First-principles data

Within PBEsol+DMFT, CoSi2 [I4/mcm] is found to have a highest long-lived on-site d-electron moment in the paramagnetic (PM) phase of 0.068 μB, a maximum instantaneous local moment of a d shell of 1.321 μB and a quasiparticle mass enhancement 1/Z of 1.154.
tetragonal TiNiFe2Ir2Al2 [P-4m2, No. 115] was studied in PBEsol+DMFT (remark: not the ground state), where its highest long-lived on-site d-electron moment in the paramagnetic (PM) phase equals 0.879 μB, its maximum instantaneous local moment of a d shell equals 1.915 μB and its quasiparticle mass enhancement 1/Z equals 1.862.
monoclinic MnAu6Ag2 [C2/m, No. 12] ((100) in-plane biaxial strain of -1.2%) was studied in PBEsol+DMFT, where its highest long-lived on-site d-electron moment in the paramagnetic (PM) phase equals 3.924 μB and its maximum instantaneous local moment of a d shell equals 4.002 μB.
Within PBEsol+DMFT, NbZrV2Se8 [P2/m] (at 1 GPa) is found to have a highest long-lived on-site d-electron moment in the paramagnetic (PM) phase of 0.975 μB, a maximum instantaneous local moment of a d shell of 2.030 μB and a quasiparticle mass enhancement 1/Z of 1.756.
ZrFeBC [P4/nmm] was studied in PBEsol+DMFT (remark: not the ground state), where its highest long-lived on-site d-electron moment in the paramagnetic (PM) phase equals 0.826 μB, its maximum instantaneous local moment of a d shell equals 1.895 μB and its quasiparticle mass enhancement 1/Z equals 2.056.
tetragonal ScMn3Pd12 [P4/mmm, No. 123] was studied in PBEsol+DMFT (remark: doubtful: differences from other cells or methods may come from unequal k-meshes, smearings or other settings), where its highest long-lived on-site d-electron moment in the paramagnetic (PM) phase equals 4.072 μB and its maximum instantaneous local moment of a d shell equals 4.158 μB.
Within PBEsol+DMFT, hexagonal CrCoGe [P63/mmc, No. 194] is found to have a highest long-lived on-site d-electron moment in the paramagnetic (PM) phase of 2.198 μB and a maximum instantaneous local moment of a d shell of 2.811 μB.
tetragonal Zr3Ru2Pt [P4/mmm, No. 123] was studied in PBEsol+DMFT, where its highest long-lived on-site d-electron moment in the paramagnetic (PM) phase equals 0.072 μB, its maximum instantaneous local moment of a d shell equals 1.485 μB and its quasiparticle mass enhancement 1/Z equals 1.042.
tetragonal LuCu2O4 [I41/a, No. 88] (+2% strain applied along the [001] axis) was studied in PBEsol+DMFT, where its highest long-lived on-site d-electron moment in the paramagnetic (PM) phase equals 0.322 μB, its maximum instantaneous local moment of a d shell equals 0.863 μB and its quasiparticle mass enhancement 1/Z equals 2.029.
MnNi2Ga3 [P4/mmm] was studied in PBEsol+DMFT (remark: not the ground state), where its highest long-lived on-site d-electron moment in the paramagnetic (PM) phase equals 2.880 μB and its maximum instantaneous local moment of a d shell equals 3.207 μB.
rhombohedral AgCuF6 [R-3, No. 148] was studied in PBEsol+DMFT, where its highest long-lived on-site d-electron moment in the paramagnetic (PM) phase equals 0.216 μB and its maximum instantaneous local moment of a d shell equals 0.961 μB.
Within PBEsol+DMFT, Ru2BiO6 [P-31m] (+2% biaxial strain in the (0001) plane) is found to have a highest long-lived on-site d-electron moment in the paramagnetic (PM) phase of 1.434 μB, a maximum instantaneous local moment of a d shell of 2.038 μB and a quasiparticle mass enhancement 1/Z of 3.031.
tetragonal Ni5LiP [P4/mmm, No. 123] (+4.5% strain applied along the [110] axis) was studied in PBEsol+DMFT, where its highest long-lived on-site d-electron moment in the paramagnetic (PM) phase equals 0.336 μB, its maximum instantaneous local moment of a d shell equals 0.994 μB and its quasiparticle mass enhancement 1/Z equals 1.729.
Within PBEsol+DMFT, monoclinic Ir2Co2PtAl5 [C2/m, No. 12] is found to have a highest long-lived on-site d-electron moment in the paramagnetic (PM) phase of 0.237 μB, a maximum instantaneous local moment of a d shell of 1.360 μB and a quasiparticle mass enhancement 1/Z of 1.326.
tetragonal VBPO [P4/nmm, No. 129] was studied in PBEsol+DMFT, where its highest long-lived on-site d-electron moment in the paramagnetic (PM) phase equals 2.439 μB and its maximum instantaneous local moment of a d shell equals 2.650 μB.
Mn5Tl2Al [I4/mmm] was studied in PBEsol+DMFT (remark: not the ground state), where its highest long-lived on-site d-electron moment in the paramagnetic (PM) phase equals 2.783 μB and its maximum instantaneous local moment of a d shell equals 3.143 μB.
trigonal CoMn [P3m1, No. 156] ((10-10) in-plane biaxial strain of -1.2%) was studied in PBEsol+DMFT, where its highest long-lived on-site d-electron moment in the paramagnetic (PM) phase equals 0.565 μB, its maximum instantaneous local moment of a d shell equals 2.098 μB and its quasiparticle mass enhancement 1/Z equals 1.656.
cubic Co8Mn3FeGa4 [Pm-3m, No. 221] was studied in PBEsol+DMFT, where its highest long-lived on-site d-electron moment in the paramagnetic (PM) phase equals 3.270 μB and its maximum instantaneous local moment of a d shell equals 3.486 μB.
trigonal SrRu2Se6 [P-31m, No. 162] was studied in PBEsol+DMFT, where its highest long-lived on-site d-electron moment in the paramagnetic (PM) phase equals 0.071 μB, its maximum instantaneous local moment of a d shell equals 1.401 μB and its quasiparticle mass enhancement 1/Z equals 1.125.
Within PBEsol+DMFT, tetragonal VAgCd2 [P4/mmm, No. 123] (at the lattice parameters of VCuCd2) is found to have a highest long-lived on-site d-electron moment in the paramagnetic (PM) phase of 3.657 μB and a maximum instantaneous local moment of a d shell of 3.829 μB.
orthorhombic Fe2Co4Si3Ge [Pmm2, No. 25] (-1% strain applied along the [001] axis) was studied in PBEsol+DMFT, where its highest long-lived on-site d-electron moment in the paramagnetic (PM) phase equals 1.763 μB and its maximum instantaneous local moment of a d shell equals 2.264 μB.
tetragonal CrPt5 [P4/mmm, No. 123] ((001) biaxial strain, ε∥ = +1%, ε⊥ = 0) was studied in PBEsol+DMFT, where its highest long-lived on-site d-electron moment in the paramagnetic (PM) phase equals 1.465 μB, its maximum instantaneous local moment of a d shell equals 2.521 μB and its quasiparticle mass enhancement 1/Z equals 1.550.
Within PBEsol+DMFT, cubic perovskite BaNbO3 [Pm-3m] (-1% biaxial strain in the (110) plane) is found to have a highest long-lived on-site d-electron moment in the paramagnetic (PM) phase of 0.214 μB, a maximum instantaneous local moment of a d shell of 1.487 μB and a quasiparticle mass enhancement 1/Z of 1.244.
Within PBEsol+DMFT, Ti2SnN [P63/mmc] (-1% biaxial strain in the (0001) plane) is found to have a highest long-lived on-site d-electron moment in the paramagnetic (PM) phase of 0.150 μB, a maximum instantaneous local moment of a d shell of 1.576 μB and a quasiparticle mass enhancement 1/Z of 1.226.